| compound | case | functional | remark | ¹⁷O A_iso [MHz] | electron–nuclear dipolar coupling constant T for ¹⁷O (A∥ = A_iso + 2T) [MHz] | e²qQ/h for ¹⁷O [MHz] | asymmetry parameter η | ∫(ρ↑ − ρ↓) dV over the atom's Voronoi cell [electrons] | site-projected net spin of s character (PAW sphere) [electrons] |
|---|---|---|---|---|---|---|---|---|---|
| m-HfO2 | Mg–C defect pair (Mg_Hf–C_O), charge 0, spin 1, on the O site with 3 Hf at a mean 2.08 Å, about C1 symmetry, nucleus: O with 4 Hf at 2.10 to 2.28 Å, 2.59 Å from the atom with the most spin | DFT-HSE06 | the ground state is unsure | -13.4 | -3.08 | -0.96 | 0.31 | 0.045 | 0.003 |